Simulation summary

- dimer-reconstructed Si0.5Ge0.5(100) bearing OH on Si and H on Ge in all dimers, in an alternating left-right pattern along the row, N atom (in C8H26N4Sn; bonded to H, 2 C and Sn; donating an H bond to O; N-C 1.47 Å, N-Sn 2.44 Å) of reacted Sn(NMe2)4 (turned into C8H26N4Sn (with H2 from the slab, on Ge)), adsorption density 0.82 nm⁻²: r2SCAN+rVV10 (remark: one random arrangement of the alloy; other products may be lower) N–H bond length 1.02 Å, r(H···O) as hydrogen-bond donor 2.18 Å, vertical distance above the highest heavy atom of the adsorbate-free surface 1.2 Å
- clean Ta(110), N atom (in H3N2; bonded to 2 H and N, and to Ta of the surface) of the adsorbed product of the step N2H4 → NHNH2* + H* (N2H4 dissociates at a bond to H), adsorption density 0.81 nm⁻²: r2SCAN+rVV10 (remark: the product may have lower forms) N–H bond length 1.02 Å, N–N bond length 1.47 Å, interatomic distance of the N-Ta bond (adsorbate to substrate) 2.27 Å, vertical distance above the highest heavy atom of the adsorbate-free surface 2.1 Å